Calculated properties

Task: estimate the PBEsol result for a neutral native Rb interstitial in Rb₂CdSn (Cmcm) (supercell of 32 atoms) (remark: doubtful).
Answer: net spin magnetic moment per cell 0.316 Bohr magnetons and maximum site-projected spin moment 0.009 Bohr magnetons

Q: What does EV93 give for a neutral vacancy on the I sublattice (next to 1 Cl and 1 I) in ICl (Cm) (supercell of 32 atoms)?
A: The net spin magnetic moment per cell is 0.999 Bohr magnetons and the maximum site-projected spin moment is 0.145 Bohr magnetons.

Q: What does LDA give for As substituting for C (next to 3 H) in H6NC2OCl (P21/m) (1 in 8)?
A: The net spin magnetic moment per cell is 1 Bohr magnetons and the maximum site-projected spin moment is 0.518 Bohr magnetons.

Q: What does TASK give for In at the Nb position (3-fold site) in hexagonal perovskite Ba₅Nb₄O₁₅ (substitution level 1/4)?
A: The net spin magnetic moment per cell is 2 Bohr magnetons and the maximum site-projected spin moment is 0.610 Bohr magnetons.

Task: estimate the PBEsol result for Bi at the S position in Mg₂CuInS₄ (I4̄2m) (substitution level 1/16) (remark: doubtful).
Answer: net spin magnetic moment per cell 0.333 Bohr magnetons and maximum site-projected spin moment 0.076 Bohr magnetons

Q: What does PBEsol give for a neutral Y-on-Sb antisite in YPb2SbO6 (C2/m) (40-atom cell) (remark: doubtful: the moment doesn't fit the electron count, so bands are partly filled on this k-mesh)?
A: The net spin magnetic moment per cell is 1.815 Bohr magnetons and the maximum site-projected spin moment is 0.247 Bohr magnetons.

Q: What does r2SCAN+D4 give for a neutral I-on-Ca antisite in CaCdI4 (C2/m) (36-atom cell)?
A: The net spin magnetic moment per cell is 3 Bohr magnetons and the maximum site-projected spin moment is 1.160 Bohr magnetons.

Task: estimate the PBEsol result for Ag at the Cd position (site 1 of 3) in Mg₂Cd₃ZnS₆ (P3m1) (substitution level 1/12) (remark: doubtful: the moment doesn't fit the electron count, so bands are partly filled on this k-mesh).
Answer: net spin magnetic moment per cell 0.532 Bohr magnetons and maximum site-projected spin moment 0.107 Bohr magnetons

Task: estimate the r2SCAN result for a neutral vacancy on the I sublattice in a sheet of Ca₂MnI₆ (supercell of 36 atoms).
Answer: net spin magnetic moment per cell 19 Bohr magnetons and maximum site-projected spin moment 4.553 Bohr magnetons

Task: estimate the LDA result for a neutral K vacancy in K2TeBr4I2 (I4/m) (36-atom cell) (remark: doubtful).
Answer: net spin magnetic moment per cell 0.004 Bohr magnetons and maximum site-projected spin moment 0.000 Bohr magnetons

Q: What does r2SCAN give for neutral antisite Si on the Fe sublattice (next to 2 Mn and 6 Si) in MnFeSi (P3m1) (supercell of 36 atoms) (remark: not the ground state; doubtful)?
A: The net spin magnetic moment per cell is 14 Bohr magnetons and the maximum site-projected spin moment is 2.761 Bohr magnetons.

Q: What does WC give for a neutral vacancy on the Hg sublattice (site 4 of 5) in Be₂Hg₅Te₇ (Cm) (supercell of 42 atoms) (remark: doubtful: the moment doesn't fit the electron count, so bands are partly filled on this k-mesh)?
A: The net spin magnetic moment per cell is 0.665 Bohr magnetons and the maximum site-projected spin moment is 0.043 Bohr magnetons.

Q: What does r2SCAN give for a neutral Sr vacancy in Li2SrSiO4 (I-42m) (32-atom cell)?
A: The net spin magnetic moment per cell is 1.999 Bohr magnetons and the maximum site-projected spin moment is 0.229 Bohr magnetons.

Task: estimate the r2SCAN+rVV10 result for a neutral Sb vacancy (next to 2 Fe and 8 Ti) in Ti10FeSb5 (C2) (32-atom cell) (remark: doubtful).
Answer: net spin magnetic moment per cell 0.890 Bohr magnetons

Task: estimate the r2SCAN result for a neutral Co vacancy (next to 12 Co) in IrCo7 (Fm-3m) (32-atom cell) (remark: doubtful).
Answer: net spin magnetic moment per cell 54.95 Bohr magnetons

Task: estimate the r2SCAN result for a neutral Te-on-As antisite in CrAsTe (P213) (24-atom cell).
Answer: net spin magnetic moment per cell 24.99 Bohr magnetons and maximum site-projected spin moment 3.224 Bohr magnetons

Q: What does r2SCAN+rVV10 give for Bi at the Ge position in GeF₂ (P2₁2₁2₁) (substitution level 1/8)?
A: The net spin magnetic moment per cell is 1 Bohr magnetons and the maximum site-projected spin moment is 0.270 Bohr magnetons.

Q: What does PBEsol give for Sc at the Cu position in chalcopyrite CuGaS₂ (substitution level 1/10) (remark: doubtful: the moment doesn't fit the electron count, so bands are partly filled on this k-mesh)?
A: The net spin magnetic moment per cell is 1.234 Bohr magnetons and the maximum site-projected spin moment is 0.460 Bohr magnetons.

Task: estimate the LDA result for B at the Sn position in Ca₂SnO₄ (Pbam) (substitution level 1/4).
Answer: net spin magnetic moment per cell 1 Bohr magnetons and maximum site-projected spin moment 0.518 Bohr magnetons

Task: estimate the PBEsol result for Ni substituting for Ir in CsBaIrH6 (F-43m) (1 in 8).
Answer: net spin magnetic moment per cell 1 Bohr magnetons and maximum site-projected spin moment 0.268 Bohr magnetons

Task: estimate the PBEsol+D3(BJ) result for a neutral Zn vacancy (site 2 of 5) in CdZn5O6 (Cm) (24-atom cell) (remark: doubtful: the moment doesn't fit the electron count, so bands are partly filled on this k-mesh).
Answer: net spin magnetic moment per cell 1.881 Bohr magnetons and maximum site-projected spin moment 0.374 Bohr magnetons

Q: What does TPSS give for a neutral vacancy on the Sb sublattice (site 5 of 6) in InGaAl₄Sb₆ (P1) (supercell of 24 atoms) (remark: doubtful)?
A: The net spin magnetic moment per cell is 0.333 Bohr magnetons and the maximum site-projected spin moment is 0.025 Bohr magnetons.

Task: estimate the PBEsol result for neutral Li at an interstitial site in KTaO₃ (C2/m) (supercell of 30 atoms).
Answer: net spin magnetic moment per cell 0.997 Bohr magnetons

Task: estimate the r2SCAN result for Cs at the Ba position in BaCu₃O₄ (Cmmm) (substitution level 1/4).
Answer: net spin magnetic moment per cell 3 Bohr magnetons and maximum site-projected spin moment 0.527 Bohr magnetons